Computed values

C1 Cr3 Ga1 (Cmcm) was studied in r2SCAN, where its ħω_p equals 2.55 eV, its rms band velocity at the Fermi level equals 2.30 ×10⁵ m/s, its ρ0 × λ equals 18.4 ×10⁻¹⁶ Ω m², its min. plasma freq. equals 1.53 eV, its ωp,max equals 3.23 eV and its resistivity–mean free path product along the best axis equals 12.4 ×10⁻¹⁶ Ω m².
Cl5 Cu1 Pu1 Rb1 (C2/c) was studied in r2SCAN+U, where its Bader partial charge averaged over Rb sites equals 0.89 e, its Bader partial charge averaged over Cu sites equals 0.69 e, its Bader partial charge averaged over Pu sites equals 2.04 e and its Bader partial charge averaged over Cl sites equals -0.72 e.
Within HSE06, Au1 Br2 Cs6 H3 (C2/m) is found to have a computed energy gap of 3.25 eV.
Within r2SCAN, As1 Sc4 Sn1 Te2 (P2/m) is found to have an ε2^inter(0.5 eV) of 4.6, an ε2^inter(0.75 eV) of 6.8, an ε2^inter(1 eV) of 10, an ε2^inter(1.25 eV) of 11, an ε2^inter(1.5 eV) of 14 and an ε2^inter(2 eV) of 11.